SrAuF₅ (P-1, #2) by PBEsol => calculated smallest direct gap 2.164 eV